CsCuZnSe2 (Cmme); evGW@r²SCAN; computed maximum gap around the Fermi energy 3.553 eV; computed energy separation between the highest filled and lowest empty states 3.553 eV
Hf2Zr3Rh3 (Immm, No. 71); PBEsol; atomic volume 18 Å^3/atom
BaMg6Sn2 (P4/mmm, No. 123), neutral Ba vacancy (V_{Ba}), 36-atom host supercell, chemical potentials taken from the elemental phases; PBEsol (remark: doubtful); defect formation energy 3.2 eV
K2Cd2STe2 (C2/m, No. 12), neutral O interstitial (O_{i}), 28-atom host supercell, chemical potentials taken from the elemental phases; LDA (remark: doubtful: it includes the strain energy of another functional's geometry); defect formation energy -1.2 eV
Na2TcI6 (R-3, No. 148), atomically thin sheet, number of layers: 3; r²SCAN+rVV10; average DOS within approximately ±0.2 eV of the Fermi level 1.180 states/eV per atom
AlIrCo4 (F-43m); revTPSS; computed band gap E_g 0.0 eV
Mg2CeSi2 (P4/mmm, No. 123), Sr incorporated on the Ce sublattice (Sr_{Ce}), Sr doping level: 16.7%; PBEsol; maximum atom-resolved spin moment 0.634 Bohr magnetons
Ni2Pt2Ag5 (Immm, No. 71); r2SCAN; average distance d_avg from Pt to the 12 nearest atoms 2.757 angstrom
Ti2Au (I4/mmm, No. 139); rMS-RPBEl; average DOS within approximately ±0.4 eV of the Fermi level 0.717 states/eV per atom
Sc2Se (I4/mmm, No. 139); HSE06; computed band gap E_g 0.0 eV
W3VS5Se3 (P3m1, No. 156), neutral S on the Se site (S_{Se}) (site 3 of 3), 36-atom simulation cell; PBEsol+DMFT; largest local d moment surviving at long times in the paramagnet 0.508 Bohr magnetons; max. instantaneous d moment 1.840 Bohr magnetons
(010) AgSn5 surface (Cmmm, No. 65), 22.0 Å thin film; r2SCAN; surface formation energy 0.3 J/m²
(010) ordered GaP0.6As0.4 surface (Cm, No. 8), 5.9 Å thin film; HSE06; electron affinity 4.7 eV
Au4Ag5InSn2 (P3m1, No. 156), neutral Au vacancy (V_{Au}) (site 1 of 4), 48-atom host supercell, chemical potentials taken from the elemental phases; r²SCAN+rVV10; defect formation energy 0.9 eV
gamma-H4NBr (P4/nmm, No. 129), atomically thin sheet, 1-layer slab; HSE06+D3; electron affinity 1.9 eV
RhAu2Bi4 (C2/m, No. 12), neutral Bi vacancy (V_{Bi}) (site 1 of 3), 28-atom host supercell, chemical potentials taken from the elemental phases; LDA (remark: doubtful: it includes the strain energy of another functional's geometry); defect formation energy 2.2 eV
V12MnAl3 (Pmmm, No. 47), neutral Al vacancy (Vac_{Al}) (site 2 of 2), 32-atom host supercell, chemical potentials taken from the elemental phases; PBEsol; defect formation energy 3.8 eV
(101) Ca4SnP surface (P4/mmm, No. 123), 16.4 Å thin film; mBEEF (remark: doubtful: it includes the strain energy of another functional's geometry); surface formation energy 0.5 J/m²
YSc4In2N7 (C2/m, No. 12), Pb incorporated on the Sc sublattice (Pb_{Sc}) (site 2 of 2), substituted fraction x = 1/8; HLE17; computed maximum gap around the Fermi energy 0.677 eV; computed energy separation between the highest filled and lowest empty states 0.121 eV
Fe2Pd8Au, (001)-oriented film, slab thickness of about 12 Å, surface indexed in the ordered cell; WC; average DOS within approximately ±0.2 eV of the Fermi level 0.717 states/eV per atom; near-E_F spin polarization -46.47 %; maximum atom-resolved spin moment 3.516 Bohr magnetons
(001) Ni4Al surface (Imma, No. 74), 17.8 Å thin film; HSE06 (remark: doubtful: it includes the strain energy of another functional's geometry); surface formation energy 1.8 J/m²
YC (yttrium monocarbide) (C2/m, No. 12), neutral Y vacancy (V_{Y}) (5-fold site), C-rich environment, 24 atoms per supercell; r²SCAN+rVV10; defect formation energy 3.0 eV
ordered Sn0.5Ge0.5 (P-4m2, No. 115); LAK; average DOS within approximately ±0.4 eV of the Fermi level 0.071 states/eV per atom
In2Ga3P5 (C2); PET-MAD-S 1.6 (machine-learned potential); bulk elastic modulus 72 GPa
NbMoSn4 (I4/mcm, No. 140); LAK; average DOS within approximately ±0.4 eV of the Fermi level 0.583 states/eV per atom
MoAl4 (Cm, No. 8), Cd incorporated on the Mo sublattice (Cd_{Mo}) (10-fold site), substituted fraction x = 1/6; PBEsol; average DOS within approximately ±0.4 eV of the Fermi level 0.321 states/eV per atom
ordered LaTa0.5Nb0.5O4 (Cm, No. 8); HSE06; mixing energy relative to LaTaO4 and LaNbO4 in the Cmc21 structure 0.582 meV atom⁻¹
(10-10) Mg2LaAu4Zn surface (R-3m, No. 166), 5.2 Å thin film; HSE06 (remark: doubtful: it includes the strain energy of another functional's geometry); surface formation energy 0.9 J/m²
Ta2TiC3 (Pmmm, No. 47), N incorporated on the C sublattice (N_{C}) (site 2 of 4), N doping level: 8.33%; PBEsol; average DOS within approximately ±0.4 eV of the Fermi level 0.307 states/eV per atom
(100) HfAgZn surface (I4mm, No. 107), 7.6 Å thin film; r2SCAN; computed band gap E_g 0.0 eV
Ga2Al3PAs4 (Imm2), neutral Al-on-Ga antisite (next to 4 As), 30-atom cell, from the pure elements; OFR2 (remark: doubtful: it includes the strain energy of another functional's geometry); defect formation energy -0.3 eV
Pd4Ag (Immm), (001) surface, 13.8 Å film; PET-OMAD-S (machine-learned potential); surface formation energy 1.9 J/m²